First-principles data

We ran r2SCAN+rVV10 on KNbCl6 (space group R3) and found that its volume per atom is 28.8 Å3/atom.

We ran hybrid DFT (HSE06) on Cs2I6PbSn (space group R3, no. 146) and found that its volume per atom is 54.5 Å3/atom.

We ran r2SCAN+U on Co7F24Na5 (space group P-1, no. 2) and found that its volume per atom is 12.3 Å3/atom.

When Al2F7Na (space group Pmmn, no. 59) is calculated with r2SCAN+rVV10, the volume per atom is 11.7 Å3/atom.